Within ωB97M-V//r2SCAN+rVV10, B<sub>2</sub>H<sub>6</sub>/α-quartz SiO<sub>2</sub>(0001) (bare, Si–O–Si-terminated) (coverage 0.70 per nm², intact) (remark: not checked against measurements) is found to have an adsorption energy (negative if bound) of -0.28 eV.